Simulation summary

With PW91, we obtain for the (11-20) surface plane of HfSiC2 (P3m1, No. 156) (film thickness 10.1 Å) a valence band maximum below the vacuum level of 3.8 eV. Calculations on the (0001) surface plane of corundum-type Rh2O3 (film thickness 14.0 Å) with DFT-PBEsol yield a valence band maximum below the vacuum level of 5.0 eV. With DFT-r2SCAN, we obtain for the (010) surface plane of Ga3AlN3P (Cm, No. 8) (film thickness 8.3 Å) a valence band maximum below the vacuum level of 5.2 eV. Calculations on a two-dimensional structure of SnGeC2 with DFT-PBEsol yield a valence band maximum below the vacuum level of 4.8 eV. With RPBE, we obtain for the (010) surface plane of In2GaAsSb2 (Imm2, No. 44) (film thickness 6.7 Å) a valence band maximum below the vacuum level of 4.4 eV. Calculations on a two-dimensional structure of BiSbSe3 (R3m, No. 160) (number of layers: 1) with PBE+D3(BJ) (remark: doubtful) yield a valence band maximum below the vacuum level of 5.7 eV. Calculations on the (001) surface plane of orthorhombic Bi2Se3 (Pnma, No. 62) (film thickness 22.9 Å) with vdW-DF2 yield a valence band maximum below the vacuum level of 5.6 eV. Calculations on the (100) surface plane of Sr2Ca2SiGe (Pmn21, No. 31) (film thickness 7.4 Å) with PW91 yield a valence band maximum below the vacuum level of 3.0 eV. With PBE+D3(BJ), we obtain for a two-dimensional structure of Sb2Te3 (R-3m, No. 166) (number of layers: 1) a valence band maximum below the vacuum level of 4.9 eV. Calculations on the (100) surface of Cu3BrI2 (Imm2) (6.3 Å film) with PW91 yield a valence band maximum below the vacuum level of 4.6 eV. Calculations on the (11-20) surface plane of CdZnO2 (P3m1, No. 156) (film thickness 6.8 Å) with DFT-r2SCAN yield a valence band maximum below the vacuum level of 5.9 eV. With DFT-HSE06, we obtain for a two-dimensional structure of alpha-V2O5 (Pmmn, No. 59) (number of layers: 2) a valence band maximum below the vacuum level of 9.8 eV. As measured, GaAs (F-43m) has an ionisation energy of 5.4 eV. Calculations on the (11-20) surface plane of wurtzite GaAs (film thickness 10.1 Å) with DFT-PBE yield a valence band maximum below the vacuum level of 5.1 eV. Calculations on the (11-20) surface plane of PbCdTe2 (R-3m, No. 166) (film thickness 6.6 Å) with DFT-PBEsol yield a valence band maximum below the vacuum level of 4.6 eV. With DFT-PBEsol, we obtain for the (11-20) surface of LiCaAlF6 (P312) (7.5 Å film) a valence band maximum below the vacuum level of 8.5 eV. Calculations on the (100) surface of InGaSTe (Pmn21) (4.1 Å film) with PBE0@PBE yield a valence band maximum below the vacuum level of 6.0 eV. Calculations on the (110) surface plane of cubic K2SiF6 (film thickness 5.8 Å) with DFT-PBE yield a valence band maximum below the vacuum level of 8.2 eV. With rSCAN, we obtain for the (11-20) surface plane of GaAlAsSb (R3m, No. 160) (film thickness 10.5 Å) a valence band maximum below the vacuum level of 5.1 eV. Calculations on a two-dimensional structure of SnPtSSe3 (C2/m, No. 12) (number of layers: 1) with DFT-PBE (remark: doubtful) yield a valence band maximum below the vacuum level of 5.3 eV. Calculations on the (010) surface plane of ScGaAlN3 (Imm2, No. 44) (film thickness 8.7 Å) with DFT-PBEsol yield a valence band maximum below the vacuum level of 4.5 eV. With HSE06@PBE, we obtain for a two-dimensional structure of NbOBrI (C2, No. 5) (number of layers: 2) a valence band maximum below the vacuum level of 5.8 eV. With revPBE, we obtain for the (010) surface plane of YSc2N3 (Immm, No. 71) (film thickness 9.4 Å) a valence band maximum below the vacuum level of 2.9 eV. Experiment gives CuSbSe2 (Pnma) an ionisation energy of 4.88 eV (hydrazine solution-processed film). With DFT-r2SCAN, we obtain for the (010) surface plane of příbramite (CuSbSe2) (Pnma, No. 62) (film thickness 4.0 Å) a valence band maximum below the vacuum level of 5.1 eV. Calculations on the (010) surface plane of orthorhombic RuTe2 (film thickness 16.0 Å) with DFT-PBE yield a valence band maximum below the vacuum level of 4.5 eV.